Calculated properties

r2SCAN predicts that Ti<sub>4</sub>Pd<sub>5</sub>Al (space group Pmmm) has an incompressibility of 164 GPa.
r2SCAN gives V<sub>4</sub>W<sub>3</sub>Mo<sub>4</sub> (space group I4/mmm) an incompressibility of 256 GPa.
r2SCAN gives MgCrSe2 (space group P4/mmm) an incompressibility of 74 GPa.
r2SCAN gives Sr2Ir4AlGe3 (space group P-4m2) an incompressibility of 134 GPa.
r2SCAN gives Ti<sub>2</sub>GaSi<sub>3</sub> (space group Amm2) an incompressibility of 134 GPa.
r2SCAN gives Mg<sub>3</sub>Ag<sub>2</sub>Ga (space group P4/mmm) an incompressibility of 65 GPa.
r2SCAN predicts that Zr<sub>6</sub>Ni<sub>2</sub>N (space group C2/m) has an incompressibility of 128 GPa.
r2SCAN gives Na10EuSn12 (space group I-43m) an incompressibility of 24 GPa.
r2SCAN predicts that MoP<sub>4</sub> (space group C2/c) has an incompressibility of 143 GPa.
r2SCAN predicts that Na<sub>8</sub>CeSi<sub>6</sub>O<sub>18</sub> (space group R-3m) has an incompressibility of 93 GPa.
r2SCAN gives Ca<sub>3</sub>Pd (space group Cmcm) an incompressibility of 26 GPa.
r2SCAN gives Sr<sub>2</sub>PtRuO<sub>6</sub> (space group C2/m) an incompressibility of 131 GPa.
r2SCAN predicts that ordered ZnSn<sub>0.5</sub>Ge<sub>0.5</sub>P<sub>2</sub> (space group I-4) has an incompressibility of 79 GPa.
r2SCAN gives La<sub>4</sub>Sc (space group I4/mmm) an incompressibility of 26 GPa.
r2SCAN predicts that MnNi<sub>4</sub>Zn (space group C2/m) has an incompressibility of 177 GPa.
r2SCAN+U predicts that Ca<sub>3</sub>LaCr<sub>2</sub>Ti<sub>2</sub>O<sub>12</sub> (space group P1) has an incompressibility of 190 GPa.